r2SCAN+rVV10 predicts that the (4 0 1) facet of niobium oxydiiodide (NbOI2) (C2, #5) (I termination above I, NbO, I and NbO, from the bulk band edges) has an electron affinity (EA) of 4.69 eV.